Simulation summary

With r2SCAN+D3, we obtain for monoclinic Ta2SbSe2 (space group P21/m, #11) a volume of 21.1 Å³ per atom.